{"compound": "In2GaTe2Se", "space_group": "I4mm", "system": "(100) surface, 8.4 Å film", "method": "DFT-PBEsol", "density of states within about 0.2 eV of the Fermi level [states/eV per atom]": 0.382}
{"compound": "(110)-oriented Al4CoRh5 surface", "space_group": "P4/mmm, tetragonal", "system": "d_slab = 6.3 Å", "method": "DFT-HSE06", "remark": "doubtful: it includes the strain energy of another functional's geometry", "surface energy [J/m2]": 2.06}